Simulation summary

Formula & System & Method & Remark & q(E$_{F}$ = E$_{VBM}$), a-InGaZnO$_{4}$ [e] & q at E$_{F}$ = E$_{CBM}$ of amorphous InGaZnO$_{4}$ [e] \\
\hline
an O vacancy with added Cl near the interface of amorphous Al2O3 on amorphous InGaZnO4 & 6.4 Å into the amorphous InGaZnO4 from interface 1 & DFT-r2SCAN & one site in one model; shallow levels aren't counted; includes a wider rearrangement of the stack & 2 & 1 \\
V_O with added N near the a-SiO$_{2}$/a-InGaZnO$_{4}$ interface (model 2) & in the amorphous SiO$_{2}$, 0.5 Å away from interface 2 & TASK & one site in one model; shallow levels aren't counted; includes a wider rearrangement of the stack & 3 & -1 \\